- O-vacancy center near the dielectric/semiconductor interface of HfO<sub>2</sub>/SiO<sub>2</sub>/s-Si<sub>0.75</sub>Ge<sub>0.25</sub>(001) (strained to Si), 1.2 Å into the amorphous SiO2 from interface 1, the upper (001) face of Si0.75Ge0.25 against SiO2, total charge 0, reaction: Si-Si + HF → Si-F + H-Si: r2SCAN meta-GGA (remark: one path at one site in one model; may include a change elsewhere in the stack; only H's modes are counted, with one too many at the saddle; not checked against measurements) zero-point energy of the transition state minus that of the reactant state, with hydrogen -0.126 eV, zero-point energy of the transition state minus that of the reactant state, with deuterium -0.089 eV, zero-point correction to the reverse barrier with hydrogen -0.056 eV, ΔZPE of the reverse barrier with deuterium -0.040 eV, zero-point energy correction to the reaction energy, with hydrogen -0.069 eV, ZPE(final state) − ZPE(initial state), D isotope -0.049 eV